Q: What does PBEsol give for non-crystalline W45Si30C25 (prepared by the melt-quenching technique) (remark: some light atoms bonded to each other; not fully relaxed; a learned potential made the glass)?
A: The mass density (ρm) is 12.2 g/cm3.

Task: estimate the rev-vdW-DF2 result for solid V(C12H18N)2 (C12H18N has SMILES c1c[cH-]c(CCN2CCCCC2)c1) (molecular crystal, space group P21/c, 2 formula units per primitive cell).
Answer: mass per unit volume 1.285 g/cm3 and lattice repeat distance along the unique axis 11.498 Å

Task: estimate the rev-vdW-DF2 result for solid Fe(tBu-dad)2 (molecular solid, space group: Pnma, formula units per primitive cell: 4).
Answer: mass per unit volume 1.189 g/cm3, smallest lattice constant 9.122 Å, intermediate lattice parameter 13.420 Å and greatest of the three unit-cell edge lengths 17.905 Å

Task: estimate the PBEsol result for randomly located oxygen interstitial defects (O_i) in Co2Si (space group Pnma) (concentration of 6.2 per 100 lattice sites, magnetic moments initialized parallel).
Answer: D_calc 7.60 g/cm3 and volume change relative to the perfect crystal with the same number of lattice sites (uncertainty at least 0.5 percentage points) 5.5 %

Q: What does PBEsol give for non-crystalline Ru60Mo15N25 (prepared by the melt-quenching technique) (remark: a learned potential made the glass)?
A: The mass density (ρm) is 10.6 g/cm3.

Task: estimate the rev-vdW-DF2 result for solid W(C5H8N2)(CO)5 (C5H8N2 has SMILES Cn1[c-][n+](C)cc1) (molecular crystal, space group Cc, 4 formula units per primitive cell, hypothetical packing copied from the Cr analogue).
Answer: mass per unit volume 2.286 g/cm3, lattice repeat distance along the unique axis 10.297 Å and lowest zone-center optical phonon frequency 25 cm⁻¹